DFT results

compound, case, theory, largest H-Ge-N angle [degrees]
gaseous GeH3(NCO)⁻, "doublet, anion of: (isocyanato)germane", ωB97X-D3(BJ), 160